Task: estimate the HSE06 result for monoclinic Sr2UPuO6 in P21/c.
Answer: theoretical band gap 2.44 eV

Q: What does r2SCAN+rVV10 give for monoclinic Y5SnSe5 in C2/m?
A: The elastic constant (C11) is 116 GPa, the elastic constant (C12) is 18.4 GPa, the elastic constant (C13) is 37.4 GPa, the elastic constant (C22) is 168 GPa, the elastic constant (C23) is 20.2 GPa and the elastic constant (C33) is 130 GPa.

Task: estimate the r2SCAN+U result for trigonal CsBaPuCl6 in P-31c.
Answer: net magnetic moment 0.56 μB/atom

Q: What does HSE06 give for tetragonal silicon dioxide (SiO2) in I-42d?
A: The theoretical band gap is 7.72 eV.
When SiO2 (phase not stated) is measured, the band gap is 9.0 eV (300 K).